First-principles data

Formula & Space group & Method & Lowest optical-branch frequency at the BZ center (negative for an imaginary mode) [cm-1] \\
\hline
orthorhombic BaSnS3 & Cmcm & GGA-PBEsol & 11.68 \\
orthorhombic IrAu5 & Cmmm & SevenNet-0 (machine-learned potential) & 48.04 \\